{"compound": "HfO2(-111) in its monoclinic phase, terminated by 2.3 terminal and 2.3 bridging OH per square nanometre, with OH then replaced by Cl at a density of 3.1 per square nanometre", "system": "recoil ejection of HfCl from the surface, kick along the outward surface normal applied to HfCl as a unit, bridging ligands included, 6 Hf-O, 1 Hf-Cl and 1 Cl-Hf surface bonds, Hf 2.51 Å beneath the topmost atom, 1.31 nm² supercell, T = 0 K", "method": "r²SCAN+rVV10 on r²SCAN geometries", "remark": "not checked against measurements", "energy cost of removing a neutral HfCl group with both fragment and surface held rigid [eV]": 22.26}
{"compound": "Cl/Ge(100) at a coverage of 3.1 nm⁻² (substrate initially bare with p(2×2) buckled dimers)", "system": "recoil ejection of GeCl from the surface, GeCl group with 3 Ge–Ge bonds to the solid and its Ge at 2.03 Å below the outermost atom, launched as a whole along the outward normal, 1.28 nm² surface cell, T = 0 K", "method": "HSE06 on r²SCAN geometries", "remark": "the same calculation in r2SCAN missed its lab check on differences between elements' cohesive energies", "energy cost of removing a neutral GeCl group with both fragment and surface held rigid [eV]": 4.84}
{"compound": "NH2/NH-terminated a-Si3N4, reconstructed, then dosed with HF at 6.9 nm⁻²", "system": "recoil ejection of SiF2 from the surface, center-of-mass impulse on SiF2 along the outward normal, with its Si atom 3.41 Å below the highest atom and 2 Si-N bonds to the substrate, cell area 1.16 nm², T = 0 K", "method": "PBEsol on r²SCAN geometries", "remark": "not checked against measurements; a learned potential made the glass", "energy cost of removing a neutral SiF2 group with both fragment and surface held rigid [eV]": 8.48}